Calculated properties

Si_Al at the (101)[010] symmetric tilt grain boundary in θ-CuAl2, 1 solute atom per 0.92 nm² by RPBE (remark: not checked against measurements; a lower structure of the clean boundary exists) -> min E_seg vs. substitutional solute in bulk CuAl2 (E_seg < 0: segregation favored) -0.03 eV
Cl substituting for Al at the metastable form of the coincidence interface of Al-terminated θ-CuAl2(001) with Ta-terminated WC-type TaN(0001), on the most strongly compressed Al site, 1.08 nm²/solute, 3:15 matched surface cells, rotated 15°, TaN strained by 0.1%/-3.7% by r²SCAN (remark: not checked against measurements; an idealized interface, with no sites tried inside the TaN; the clean interface may be only metastable) -> ΔE_seg from a substitutional site in bulk CuAl2 (negative = attractive) -0.16 eV